## β-Si3N4 [P63/m], Tc on Si's site, net spin 1 μB at charge +2 and 2 μB at charge +1
DD-r2SCAN results
remark: such values missed their lab check
lattice relaxation energy in charge state +2, starting from the relaxed structure of charge state +1: 0.71 eV
electron–phonon coupling strength (Huang–Rhys factor) in charge state +2, from the geometry of charge state +1: 12
ħΩ (charge +2, +2/+1 configuration coordinate): 47 meV
lattice relaxation energy in charge state +1, starting from the relaxed structure of charge state +2: 0.74 eV
electron–phonon coupling strength (Huang–Rhys factor) in charge state +1, from the geometry of charge state +2: 13
ħΩ (charge +1, +2/+1 configuration coordinate): 48 meV

## wurtzite GaN, Al_Ga–Li_Ga center, overall spin moment 3 μB when the defect charge is +1, 2 μB when it is 0
r²SCAN results
remark: the same atoms are lower as another defect; the spin is unsure; one charge would lose its carrier to a band; from an extrapolated curve; such values missed their lab check
lattice relaxation energy in charge state +1, starting from the relaxed structure of charge state 0: 0.24 eV
electron–phonon coupling strength (Huang–Rhys factor) in charge state +1, from the geometry of charge state 0: 5.2

## zinc-blende InP [F-43m], Bi on In's site, net spin 1 μB at charge +1 and 0 μB at charge 0
HISS results
remark: such values missed their lab check
lattice relaxation energy in charge state +1, starting from the relaxed structure of charge state 0: 0.16 eV
electron–phonon coupling strength (Huang–Rhys factor) in charge state +1, from the geometry of charge state 0: 6.5
ħΩ (charge +1, +1/0 configuration coordinate): 23 meV
lattice relaxation energy in charge state 0, starting from the relaxed structure of charge state +1: 0.17 eV
electron–phonon coupling strength (Huang–Rhys factor) in charge state 0, from the geometry of charge state +1: 6.7
ħΩ (charge 0, +1/0 configuration coordinate): 24 meV

## bixbyite In2O3 [Ia-3], point defect Tc_In, indium site having 6 oxygen neighbours, mean distance 2.19 Å, excess of spin-up over spin-down worth 1 μB at charge +3 and 2 μB at charge +2
r²SCAN results
remark: such values missed their lab check
lattice relaxation energy in charge state +3, starting from the relaxed structure of charge state +2: 0.76 eV
electron–phonon coupling strength (Huang–Rhys factor) in charge state +3, from the geometry of charge state +2: 18
ħΩ (charge +3, +3/+2 configuration coordinate): 35 meV
lattice relaxation energy in charge state +2, starting from the relaxed structure of charge state +3: 0.88 eV
electron–phonon coupling strength (Huang–Rhys factor) in charge state +2, from the geometry of charge state +3: 22
ħΩ (charge +2, +3/+2 configuration coordinate): 35 meV

## quartz (SiO2) [P3221], C_Si–V_O center, total spin moment of 0 μB in the +2 charge state and 1 μB in the +1 charge state, with a metastable structure in the +1 charge state
HSE06 results
remark: one charge is never the lowest (negative U); an unsure charge correction; such values missed their lab check
lattice relaxation energy in charge state +2, starting from the relaxed structure of charge state +1: 2.67 eV
electron–phonon coupling strength (Huang–Rhys factor) in charge state +2, from the geometry of charge state +1: 47
ħΩ (charge +2, +2/+1 configuration coordinate): 53 meV
lattice relaxation energy in charge state +1, starting from the relaxed structure of charge state +2: 2.02 eV
electron–phonon coupling strength (Huang–Rhys factor) in charge state +1, from the geometry of charge state +2: 31
ħΩ (charge +1, +2/+1 configuration coordinate): 61 meV

## zircon-type HfSiO4, point defect Sb_Hf, overall spin moment 0 μB when the defect charge is +1, 1 μB when it is 0
HSE06 results
remark: one charge is never the lowest (negative U); such values missed their lab check
lattice relaxation energy in charge state +1, starting from the relaxed structure of charge state 0: 1.28 eV
electron–phonon coupling strength (Huang–Rhys factor) in charge state +1, from the geometry of charge state 0: 22
ħΩ (charge +1, +1/0 configuration coordinate): 53 meV
lattice relaxation energy in charge state 0, starting from the relaxed structure of charge state +1: 1.39 eV
electron–phonon coupling strength (Huang–Rhys factor) in charge state 0, from the geometry of charge state +1: 24
ħΩ (charge 0, +1/0 configuration coordinate): 51 meV

## cubic GaAs, V_As–H_i center, total spin moment of 0 μB in the +2 charge state and 1 μB in the +1 charge state, with a metastable structure in the +1 charge state
r²SCAN results
remark: one charge is never the lowest (negative U); such values missed their lab check
lattice relaxation energy in charge state +2, starting from the relaxed structure of charge state +1: 0.50 eV
electron–phonon coupling strength (Huang–Rhys factor) in charge state +2, from the geometry of charge state +1: 40
ħΩ (charge +2, +2/+1 configuration coordinate): 12 meV
lattice relaxation energy in charge state +1, starting from the relaxed structure of charge state +2: 0.39 eV
electron–phonon coupling strength (Huang–Rhys factor) in charge state +1, from the geometry of charge state +2: 31
ħΩ (charge +1, +2/+1 configuration coordinate): 13 meV

## zinc-blende BN, point defect B_N, overall spin moment 2 μB when the defect charge is 0, 1 μB when it is -1
r²SCAN results
remark: the spin is unsure; such values missed their lab check
lattice relaxation energy in charge state 0, starting from the relaxed structure of charge state -1: 0.69 eV
electron–phonon coupling strength (Huang–Rhys factor) in charge state 0, from the geometry of charge state -1: 6.2
ħΩ (charge 0, 0/-1 configuration coordinate): 104 meV
lattice relaxation energy in charge state -1, starting from the relaxed structure of charge state 0: 0.76 eV
electron–phonon coupling strength (Huang–Rhys factor) in charge state -1, from the geometry of charge state 0: 6.2
ħΩ (charge -1, 0/-1 configuration coordinate): 116 meV

## monoclinic ZnGaInO4 [P2/m], Hf_In–O_i center, cation-ordered model, 6-fold O-coordinated In site, mean neighbour distance 2.19 Å, spin moment 0 μB at charge +1 and 1 μB at charge 0, higher-energy local minimum at charge +1
HSE06 results
remark: a lower electronic state was found; one charge is never the lowest (negative U); from an extrapolated curve; such values missed their lab check
lattice relaxation energy in charge state 0, starting from the relaxed structure of charge state +1: 3.28 eV
electron–phonon coupling strength (Huang–Rhys factor) in charge state 0, from the geometry of charge state +1: 93

## α-Al2O3 [R-3c], Ga_Al–H_i center, total spin moment of 0 μB in the +1 charge state and 1 μB in the 0 charge state, with a metastable structure in the +1 charge state
HSE06 results
remark: one charge is never the lowest (negative U); such values missed their lab check
lattice relaxation energy in charge state +1, starting from the relaxed structure of charge state 0: 4.33 eV

## rutile SnO2, point defect Pd_Sn, overall spin moment 0 μB when the defect charge is 0, 1 μB when it is -1
r²SCAN results
remark: one charge would lose its carrier to a band; such values missed their lab check
lattice relaxation energy in charge state 0, starting from the relaxed structure of charge state -1: 0.94 eV
electron–phonon coupling strength (Huang–Rhys factor) in charge state 0, from the geometry of charge state -1: 16
ħΩ (charge 0, 0/-1 configuration coordinate): 52 meV
ħΩ (charge -1, 0/-1 configuration coordinate): 46 meV
PL band width W(0 K) for hole capture by the -1 state: 0.53 eV

## ZrHfO4 [Pc], point defect Fe_Hf, total spin moment of 4 μB in the +2 charge state and 5 μB in the +1 charge state, with a metastable structure in the +1 charge state
r²SCAN results
remark: the same atoms are lower as another defect; a lower electronic state was found; from an extrapolated curve; such values missed their lab check
lattice relaxation energy in charge state +2, starting from the relaxed structure of charge state +1: 0.97 eV
electron–phonon coupling strength (Huang–Rhys factor) in charge state +2, from the geometry of charge state +1: 25

## diamond cubic Si [Fd-3m], Sb on Si's site next to interstitial C, net spin 1 μB at charge 0 and 0 μB at charge -1
DD-r2SCAN results
remark: such values missed their lab check
lattice relaxation energy in charge state 0, starting from the relaxed structure of charge state -1: 0.19 eV
electron–phonon coupling strength (Huang–Rhys factor) in charge state 0, from the geometry of charge state -1: 15
ħΩ (charge 0, 0/-1 configuration coordinate): 13 meV
lattice relaxation energy in charge state -1, starting from the relaxed structure of charge state 0: 0.16 eV
electron–phonon coupling strength (Huang–Rhys factor) in charge state -1, from the geometry of charge state 0: 11
ħΩ (charge -1, 0/-1 configuration coordinate): 15 meV

## hexagonal La2O3 [P-3m1], C on O's site, net spin 1 μB at charge +5 and 0 μB at charge +4, in a metastable form at charge +4
HISS results
remark: one charge is never the lowest (negative U); an unsure charge correction; such values missed their lab check
lattice relaxation energy in charge state +5, starting from the relaxed structure of charge state +4: 1.77 eV
electron–phonon coupling strength (Huang–Rhys factor) in charge state +5, from the geometry of charge state +4: 44
ħΩ (charge +5, +5/+4 configuration coordinate): 38 meV
lattice relaxation energy in charge state +4, starting from the relaxed structure of charge state +5: 1.58 eV
electron–phonon coupling strength (Huang–Rhys factor) in charge state +4, from the geometry of charge state +5: 37
ħΩ (charge +4, +5/+4 configuration coordinate): 40 meV

## ZrSiO4 [I41/amd], vacancy of Si, net spin 1 μB at charge -3 and 0 μB at charge -4
r²SCAN results
remark: one charge is never the lowest (negative U); such values missed their lab check
lattice relaxation energy in charge state -3, starting from the relaxed structure of charge state -4: 0.98 eV
electron–phonon coupling strength (Huang–Rhys factor) in charge state -3, from the geometry of charge state -4: 25
ħΩ (charge -3, -3/-4 configuration coordinate): 31 meV
lattice relaxation energy in charge state -4, starting from the relaxed structure of charge state -3: 1.50 eV
electron–phonon coupling strength (Huang–Rhys factor) in charge state -4, from the geometry of charge state -3: 38
ħΩ (charge -4, -3/-4 configuration coordinate): 35 meV

## monoclinic HfO2 [P21/c], Ba on Hf's site next to Ta on Hf's site, net spin 1 μB at charge -2 and 2 μB at charge -3
HSE06 results
remark: the spin is unsure; the pair isn't bound at some charges; from an extrapolated curve; such values missed their lab check
lattice relaxation energy in charge state -3, starting from the relaxed structure of charge state -2: 0.72 eV
electron–phonon coupling strength (Huang–Rhys factor) in charge state -3, from the geometry of charge state -2: 16

## diamond (C), Be_C–V_C center, overall spin moment 1 μB when the defect charge is -1, 2 μB when it is -2
HISS results
remark: such values missed their lab check
lattice relaxation energy in charge state -1, starting from the relaxed structure of charge state -2: 0.00 eV
electron–phonon coupling strength (Huang–Rhys factor) in charge state -1, from the geometry of charge state -2: 0.0039
ħΩ (charge -1, -1/-2 configuration coordinate): 60 meV
lattice relaxation energy in charge state -2, starting from the relaxed structure of charge state -1: 0.39 eV
electron–phonon coupling strength (Huang–Rhys factor) in charge state -2, from the geometry of charge state -1: 4.9
ħΩ (charge -2, -1/-2 configuration coordinate): 80 meV

## zinc-blende GaP [F-43m], point defect Os_Ga, overall spin moment 0 μB when the defect charge is +1, 1 μB when it is 0
r²SCAN results
remark: such values missed their lab check
lattice relaxation energy in charge state +1, starting from the relaxed structure of charge state 0: 0.17 eV
electron–phonon coupling strength (Huang–Rhys factor) in charge state +1, from the geometry of charge state 0: 8.8
ħΩ (charge +1, +1/0 configuration coordinate): 18 meV
lattice relaxation energy in charge state 0, starting from the relaxed structure of charge state +1: 0.17 eV
electron–phonon coupling strength (Huang–Rhys factor) in charge state 0, from the geometry of charge state +1: 8.7
ħΩ (charge 0, +1/0 configuration coordinate): 18 meV

## MgO [Fm-3m], Rh on Mg's site, net spin 1 μB at charge 0 and 2 μB at charge -1
HSE06 results
remark: such values missed their lab check
lattice relaxation energy in charge state 0, starting from the relaxed structure of charge state -1: 1.52 eV
electron–phonon coupling strength (Huang–Rhys factor) in charge state 0, from the geometry of charge state -1: 22
ħΩ (charge 0, 0/-1 configuration coordinate): 63 meV
lattice relaxation energy in charge state -1, starting from the relaxed structure of charge state 0: 1.64 eV
electron–phonon coupling strength (Huang–Rhys factor) in charge state -1, from the geometry of charge state 0: 24
ħΩ (charge -1, 0/-1 configuration coordinate): 63 meV

## 4H-SiC, Mg_Si–V_Si center, both on k sites of Si, spin moment 1 μB in charge state -1 and 2 μB in charge state -2, metastable in charge state -2
HISS results
remark: the same atoms are lower as another defect; may be a broken-symmetry spin state; the spin is unsure; the pair isn't bound at some charges; such values missed their lab check
lattice relaxation energy in charge state -1, starting from the relaxed structure of charge state -2: 0.68 eV
electron–phonon coupling strength (Huang–Rhys factor) in charge state -1, from the geometry of charge state -2: 12
ħΩ (charge -1, -1/-2 configuration coordinate): 53 meV
lattice relaxation energy in charge state -2, starting from the relaxed structure of charge state -1: 0.49 eV
electron–phonon coupling strength (Huang–Rhys factor) in charge state -2, from the geometry of charge state -1: 10
ħΩ (charge -2, -1/-2 configuration coordinate): 43 meV

## α-quartz GeO2 [P3121], Mg on Ge's site, net spin 0 μB at charge 0 and 1 μB at charge -1, in a metastable form at charge -1
HISS results
remark: it has rearranged away from the named sites; such values missed their lab check
lattice relaxation energy in charge state 0, starting from the relaxed structure of charge state -1: 2.76 eV

## cubic Sc2O3 [Ia-3], Al on Sc's site, on the Sc site with 6 O neighbours at a mean 2.12 Å, net spin 1 μB at charge +1 and 0 μB at charge 0, in a metastable form at charge +1
DD-r2SCAN results
remark: from an extrapolated curve; such values missed their lab check
lattice relaxation energy in charge state +1, starting from the relaxed structure of charge state 0: 1.17 eV
electron–phonon coupling strength (Huang–Rhys factor) in charge state +1, from the geometry of charge state 0: 24

## cubic Y2O3, point defect Cu_Y, yttrium site having 6 oxygen neighbours, mean distance 2.28 Å, excess of spin-up over spin-down worth 2 μB at charge +2 and 1 μB at charge +1
DD-r2SCAN results
remark: the same atoms are lower as another defect; such values missed their lab check
lattice relaxation energy in charge state +2, starting from the relaxed structure of charge state +1: 1.27 eV
electron–phonon coupling strength (Huang–Rhys factor) in charge state +2, from the geometry of charge state +1: 33
ħΩ (charge +2, +2/+1 configuration coordinate): 34 meV
lattice relaxation energy in charge state +1, starting from the relaxed structure of charge state +2: 1.30 eV
electron–phonon coupling strength (Huang–Rhys factor) in charge state +1, from the geometry of charge state +2: 31
ħΩ (charge +1, +2/+1 configuration coordinate): 37 meV

## w-AlN, B_Al–V_N center, overall spin moment 0 μB when the defect charge is +1, 1 μB when it is 0
DD-r2SCAN results
remark: such values missed their lab check
lattice relaxation energy in charge state +1, starting from the relaxed structure of charge state 0: 1.08 eV
electron–phonon coupling strength (Huang–Rhys factor) in charge state +1, from the geometry of charge state 0: 13
ħΩ (charge +1, +1/0 configuration coordinate): 81 meV
lattice relaxation energy in charge state 0, starting from the relaxed structure of charge state +1: 0.87 eV
electron–phonon coupling strength (Huang–Rhys factor) in charge state 0, from the geometry of charge state +1: 11
ħΩ (charge 0, +1/0 configuration coordinate): 74 meV

## rutile (TiO2), point defect Al_Ti, overall spin moment 1 μB when the defect charge is 0, 0 μB when it is -1
HISS results
remark: depends on the cell's size; from an extrapolated curve; such values missed their lab check
lattice relaxation energy in charge state 0, starting from the relaxed structure of charge state -1: 1.58 eV
electron–phonon coupling strength (Huang–Rhys factor) in charge state 0, from the geometry of charge state -1: 42

## cubic AlSb, point defect Mo_Al
r2SCAN+rVV10 with HSE06 band edges results
remark: unreliable, as a larger cell changes the relaxation energy greatly
Franck–Condon shift for electron capture at charge +1: 0.18 eV

## CuAu-I ordered GaInAs2 [P-4m2], point defect Fe_Ga, overall spin moment 5 μB when the defect charge is 0, 4 μB when it is -1
r²SCAN results
remark: one charge would lose its carrier to a band; such values missed their lab check
lattice relaxation energy in charge state 0, starting from the relaxed structure of charge state -1: 0.07 eV
electron–phonon coupling strength (Huang–Rhys factor) in charge state 0, from the geometry of charge state -1: 3.6
ħΩ (charge 0, 0/-1 configuration coordinate): 17 meV
lattice relaxation energy in charge state -1, starting from the relaxed structure of charge state 0: 0.07 eV
electron–phonon coupling strength (Huang–Rhys factor) in charge state -1, from the geometry of charge state 0: 3.6
ħΩ (charge -1, 0/-1 configuration coordinate): 17 meV

## monoclinic ZrO2 [P21/c], Se on O's site, on the O site with 3 Zr neighbours at a mean 2.09 Å, net spin 1 μB at charge +1 and 0 μB at charge 0
DD-r2SCAN results
remark: it has rearranged away from the named sites; one charge is never the lowest (negative U); such values missed their lab check
lattice relaxation energy in charge state +1, starting from the relaxed structure of charge state 0: 1.01 eV
electron–phonon coupling strength (Huang–Rhys factor) in charge state +1, from the geometry of charge state 0: 30
ħΩ (charge +1, +1/0 configuration coordinate): 27 meV
lattice relaxation energy in charge state 0, starting from the relaxed structure of charge state +1: 1.26 eV
electron–phonon coupling strength (Huang–Rhys factor) in charge state 0, from the geometry of charge state +1: 36
ħΩ (charge 0, +1/0 configuration coordinate): 30 meV

## diamond-cubic Ge, V_Ge–V_Ge center, overall spin moment 2 μB when the defect charge is -2, 1 μB when it is -3
HISS results
remark: the spin is unsure; a lower electronic state was found; such values missed their lab check
lattice relaxation energy in charge state -2, starting from the relaxed structure of charge state -3: 0.05 eV
electron–phonon coupling strength (Huang–Rhys factor) in charge state -2, from the geometry of charge state -3: 5.5
ħΩ (charge -2, -2/-3 configuration coordinate): 9 meV
lattice relaxation energy in charge state -3, starting from the relaxed structure of charge state -2: 0.17 eV
electron–phonon coupling strength (Huang–Rhys factor) in charge state -3, from the geometry of charge state -2: 15
ħΩ (charge -3, -2/-3 configuration coordinate): 11 meV